Nb2C (diniobium carbide) in P-3m1, trigonal, (10-10) surface plane, 10.9 Å film by revPBE → work function Φ 2.6 eV
Ga3In2AlAs6 in P31m, trigonal, (10-10) surface plane, 6.1 Å film by RPBE (remark: doubtful: it includes the strain energy of another functional's geometry) → surface energy per unit area 0.4 J/m^2
CdHg3Te4 in Pmm2, Ga substituting for Hg (site 1 of 4), 1 in 12 by PET-MAD-S 1.6+D3(BJ) (machine-learned potential) → substitutional energy -0.5 eV
CoFeNbSi in F-43m, cubic, (110) surface plane, 6.2 Å film by GGA-PBE → net spin moment 0.0 μB per atom
WMoSi4 in C2/m, (100) surface, 15.7 Å film by GGA-PBEsol → surface energy per unit area 2.7 J/m^2
Cd3Mg3SeTe5 in Cm, monoclinic by GGA-PBEsol → formation enthalpy -0.6 eV atom⁻¹
Al4NiCoRh2 in P4/mmm, tetragonal, neutral Al antisite on the Co site, 32-atom cell, from the pure elements by r2SCAN meta-GGA (remark: doubtful: it includes the strain energy of another functional's geometry) → E_form 1.4 eV
SnC (tin carbide) in P63mc, hexagonal, N substituting for C (site 2 of 2), 6.25% N by GGA-PBEsol → lattice parameter a 3.559 angstrom, cell length c 11.64 angstrom, average nearest-neighbor distance at the 4-coordinate dopant site 2.199 angstrom, volume change per atom 0.251 %
Ga2BAs3 in Imm2, orthorhombic by revPBE+D3(BJ) → computed minimum direct energy gap 0.802 eV
ZrS2 (zirconium disulfide) in P-3m1, trigonal, neutral S antisite on the Zr site, under -4.5% of biaxial strain in the (0001) plane, 27-atom cell, S-rich by PET-OMat-S+D3(BJ) (machine-learned potential) → E_form 1.2 eV
SbAs3P4 in P1, triclinic by PBE+D3(BJ) → mass density 4.766 g/cm^3, mean nearest-neighbor separation 2.395 angstrom, lattice parameter a 5.530 angstrom, b lattice parameter 5.532 angstrom, cell length c 5.709 angstrom, average nearest-neighbor distance around As (CN = 3) 2.388 angstrom
half-Heusler TiPtGe in F-43m, (110) surface, 10.6 Å film by PET-OMAD-S (machine-learned potential) → surface energy per unit area 2.0 J/m^2
FeMnV2 in P4/mmm, tetragonal by GGA-PBEsol → lattice parameter a 2.839 angstrom, cell length c 5.651 angstrom, mass density 7.752 g/cm^3, mean nearest-neighbor separation 2.451 angstrom, smallest interatomic separation 2.447 angstrom
VOCl (vanadium(III) oxychloride) in Pmmn, orthorhombic, atomically thin sheet, 2 layers by PBE+D3(BJ) → mean nearest-neighbor separation 2.081 angstrom, geometric thickness (center to center of the outermost atoms) 13.06 angstrom, average layer-to-layer distance 7.864 angstrom
MgTe (magnesium telluride) in Fm-3m, cubic, (001) surface plane, 14.9 Å film by GGA-PBE → electron affinity (EA) 4.5 eV
Al6As2PSb3 in P31m by GGA-PBE → bulk modulus K 58 GPa
ScHO2 in Cmc21, orthorhombic, atomically thin sheet, 2 layers by r²SCAN+D3(BJ) → electron effective mass m* 0.91 m_0
MgCd2S3 in Pmn21, (100) surface, 4.1 Å film by GGA-PBEsol → ionization energy 6.2 eV
CdV2Sc2Mg in Cmmm, orthorhombic by GGA-PBEsol → atomic volume 19 Å3/atom
ordered Sn0.375Si0.125Ge0.5 in R3, rhombohedral by SevenNet-0 (machine-learned potential) → formation enthalpy 0.1 eV atom⁻¹
In4Se3S in P3m1, neutral S vacancy, 32-atom cell, from the pure elements by DFT-LDA (remark: doubtful: it includes the strain energy of another functional's geometry) → E_form 2.8 eV
BiTaTe4 in Pmn21, (100) surface, 3.9 Å film by PW91 → computed VBM–CBM gap 1.8 eV
2H-AgCoO2 in P63/mmc by GGA-PBEsol → computed VBM–CBM gap 0.3 eV
NbTaN in P4/nmm, tetragonal, (100) surface plane, 4.7 Å film by GGA-PBEsol → electronic DOS in a window of about ±0.2 eV centered on the Fermi energy 0.793 states/eV per atom